Crystal, Case, Theory, Result
AlN, "zirconium-for-aluminum substitution paired with a beryllium-for-aluminum substitution, charge state +1, total spin 1/2, approximate point group C1", DD-PBE0 on HSE06 geometries, net spin on all the Al atoms 0.01 electrons; net spin on all the Be atoms 0.01 electrons; net spin on all the N atoms 0.99 electrons; net spin on all the Zr atoms 0.00 electrons
α-Al2O3, "copper at an interstitial site paired with a gallium-for-aluminum substitution, spin-1 center in the +3 charge state, symmetry close to C1", r2SCAN on HSE06 geometries, net spin on all the Al atoms -0.01 electrons; net spin on all the Cu atoms 0.94 electrons; net spin on all the Ga atoms 0.00 electrons; net spin on all the O atoms 1.06 electrons